DFT results

When Nb2ZnBa3O9 in P-3m1 is calculated with GW (G₀W₀@r2SCAN), the calculated band gap is 4.7 eV.
When NaGdCu6O8 in Pm-3 is calculated with r2SCAN shifted to the HSE06 gap, the refractive index n (λ → ∞) is 2.60, the ion-clamped dielectric constant is 6.76, the index of refraction at 589 nm is 2.90, the direct absorption onset at α = 1 μm⁻¹ is 2.58 eV, the calculated absorption onset energy minus bandgap is 0.26 eV and the direct absorption onset at α = 10 μm⁻¹ is 2.94 eV.
We ran r²SCAN on MgP4 in P2_1/c and found that its CBM effective mass is 0.50 m₀.
We ran r²SCAN on CuP3O9 in Cc and found that its average Cu Bader charge is 1.67 e, its average P Bader charge is 3.90 e and its average O Bader charge is -1.49 e.
We ran r²SCAN on Sn2InAuBa in I4mm and found that its magnitude of the In quadrupole coupling constant is 167 MHz, its highest zero-field quadrupole resonance frequency of the In nuclei is 27.8 MHz, its V_zz at the Sn nucleus is -14.9 ×10²¹ V/m² and its EFG asymmetry parameter η at the Sn site is 0.33.
We ran r²SCAN on Hf3PbO8 in P2 and found that its CBM effective mass is 1.40 m₀.
When Y6TeSe2S3 in C2/m is calculated with r²SCAN, the plasma energy is 3.21 eV, the v_F,rms is 5.47 ×10⁵ m/s, the ρλ is 28.1 ×10⁻¹⁶ Ω m², the smallest principal plasma frequency is 1.93 eV, the maximum plasma energy ħω_p is 3.73 eV and the resistivity–mean free path product along the best axis is 21.3 ×10⁻¹⁶ Ω m².
We ran r²SCAN on Ti2Se3 in P2_1/m and found that its plasma energy is 1.00 eV, its v_F,rms is 1.40 ×10⁵ m/s, its ρλ is 76.8 ×10⁻¹⁶ Ω m², its smallest principal plasma frequency is 0.39 eV, its maximum plasma energy ħω_p is 1.42 eV and its resistivity–mean free path product along the best axis is 40.9 ×10⁻¹⁶ Ω m².